We ran PBEsol on r2SCAN geometries on the recoil ejection of S from the surface of initially bare Cu(110), then modified (added S: 5.6 per nm²) (kick along the outward normal to the S atom, which has 5 S-Cu bonds to the surface and is outermost, 0.72 nm² cell at 0 K) (remark: the same calculation in r2SCAN missed its lab check on differences between elements' cohesive energies) and found that its unrelaxed binding energy of S (cost of removal as a neutral atom, all atoms fixed) is 5.44 eV. We ran rev-vdW-DF2//r2SCAN+rVV10 on the ligand transfer F* + SiCl3(CH3) → Cl* + SiFCl2(CH3), which hands Cl to a top Si atom (originally bonded to 3 N and 1 F) on β-Si3N4(0001) surface terminated with 6.0 F and 6.0 NH per nm² (surface area of 1.50 nm² per cell) (remark: r2SCAN+rVV10 missed its lab check on barriers) and found that its forward activation barrier starting from the adsorbed reactant is 2.25 eV, its transition state energy with respect to the separated reactants is 1.90 eV, its reverse barrier from the adsorbed products is 2.15 eV and its E_a,overall (largest rise from any state to a later one, incl. desorption) is 2.25 eV.